First-principles data

Task: estimate the r2SCAN with HSE06 band edges result for a copper vacancy defect in BiCuPtS3 (space group #19) (optimal growth conditions for forming the defect).
Answer: energy of defect formation with the Fermi level at the gap centre 0.49 eV

Task: estimate the r2SCAN+U result for a BaV3O8(001) slab (space group #11) (terminated by O over O and V).
Answer: energy of occupied surface states above the valence band maximum 0.37 eV and isotropic surface stress f (tensile positive) 1.7 N/m

Q: What does r2SCAN with HSE06 band edges give for interstitial hydrogen in AlWO4 (space group #12) (remark: further charges may be stable)?
A: The zero-phonon line (ZPL) for hole capture at q = 0 is 1.59 eV, the E_rel (h⁺ capture at q = 0) is 0.71 eV, the mean energy of the phonons coupled to hole capture by a centre of charge 0 is 87 meV, the Huang–Rhys factor S (lower bound, hole capture, q = 0) is 8.2, the classical hole capture barrier from the configuration coordinate diagram (initial charge 0) is 0.27 eV and the vertical emission energy for radiative hole capture by the 0 state is 0.87 eV.

Task: estimate the DFT (r2SCAN) result for a defect pair of a gallium antisite on the arsenic site and a tin atom occupying a gallium lattice site in zinc blende gallium arsenide (space group #216) (remark: Ga_As–Sn_Ga(+1) can rearrange into a lower defect).
Answer: binding energy E_b (energy cost of separating the pair) for (Ga_As-Sn_Ga)[1+] formed from Ga_As[0] + Sn_Ga[1+] 0.51 eV

Q: What does DFT (r2SCAN) give for a Zr6CuTe2(11-20) slab (space group #189) (terminated by 2 Zr over CuTe2)?
A: The electron work function is 2.98 eV.

Q: What does hybrid DFT (HSE06) give for a terbium vacancy defect in BaTb2S4 (space group #62) (Wyckoff position 4c at (0.07, 0.25, 0.39)) (remark: 4f levels left out)?
A: The (3+/1+) level relative to the valence band maximum is 0.23 eV, the (3+/1+) level's depth below the conduction band minimum is 2.35 eV, the (1+/1−) level relative to the valence band maximum is 0.93 eV, the (1+/1−) level's depth below the conduction band minimum is 1.65 eV, the (1−/3−) level relative to the valence band maximum is 1.35 eV and the (1−/3−) level's depth below the conduction band minimum is 1.23 eV.

Task: estimate the r2SCAN+rVV10 result for a neutral oxygen vacancy defect in NbOBr2 (niobium oxide dibromide) (space group #5) (oxygen chemical potential at its upper limit).
Answer: formation energy before geometry optimization 6.34 eV

Task: estimate the DFT (r2SCAN) result for a random solid solution of BaTi0.762Sn0.238O3 (space group #221).
Answer: heat of mixing -4.5 meV per atom, symmetric Margules parameter W -0.123 eV per shared site, crystal density 6.29 g/cc and relative volume of mixing ΔV_mix/V_Vegard 1.2 %

Q: What does r2SCAN with HSE06 band edges give for a magnesium atom occupying an aluminum lattice site in beta-aluminum titanate?
A: The ZPL of the conduction-band-to-defect transition (initial charge state 0) is 3.57 eV, the d_FC (electron capture, initial charge state 0) is 1.51 eV, the avg. phonon energy (e⁻ capture at q = 0) is 71 meV, the lower bound on the Huang–Rhys factor S for electron capture in charge state 0 is 21.4, the classical barrier height E_b for radiationless electron capture at defect charge 0 is 0.70 eV and the photoluminescence peak energy for radiative recombination of a conduction-band electron with the defect in charge state 0 is 2.06 eV.

Q: What does r2SCAN with HSE06 band edges give for Sb vacancy in RhSbSe (space group P213) (in the growth that favours it most)?
A: The formation energy at the VBM for charge state +3 is 2.70 eV, the formation energy at the VBM for charge state +2 is 2.12 eV, the formation energy at the VBM for charge state +1 is 2.12 eV, the formation energy at the VBM for charge state 0 is 2.74 eV, the formation energy at the VBM for charge state -1 is 3.60 eV and the formation energy at the VBM for charge state -2 is 4.54 eV.

Task: estimate the DFT (r2SCAN) result for the (101) face of Cu2FeSnSe4 (CFTSe) (space group #121) (terminated by half a plane of Sn over Se).
Answer: site-projected magnetic moment of the outermost Fe atoms 3.45 Bohr magnetons

Task: estimate the DFT (r2SCAN) result for a BaCaSi(001) slab (space group #62) (terminated by Ba over Si).
Answer: isotropic surface stress f (tensile positive) 0.7 N/m

Q: What does DFT (r2SCAN) give for an Y3TaO7(011) slab (space group #63) (terminated by O over 2 O)?
A: The energy of occupied surface states above the valence band maximum is 0.19 eV, the surface LUMO depth below the bulk conduction band minimum is 0.10 eV and the isotropic surface stress f (tensile positive) is 2.5 N/m.

Task: estimate the DFT (r2SCAN) result for a Mn2VGe(110) slab (space group #225) (terminated by Mn2VGe over Mn2VGe).
Answer: site-projected magnetic moment of the outermost Mn atoms 3.82 Bohr magnetons and site-projected magnetic moment of the outermost V atoms 2.20 Bohr magnetons

Task: estimate the hybrid DFT (HSE06) result for a manganese atom occupying an aluminum lattice site in CaAl2Te4 (space group #125) (Wyckoff position 2c at (0.75, 0.25, 0)).
Answer: (0/1−) level relative to the valence band maximum 0.33 eV and (0/1−) level's depth below the conduction band minimum 1.65 eV

Task: estimate the r2SCAN+rVV10 with HSE06 band edges result for an yttrium vacancy defect in BaYAgSe3 (space group #63) (optimal growth conditions for forming the defect) (remark: further charges may be stable).
Answer: energy of defect formation with the Fermi level at the gap centre 1.01 eV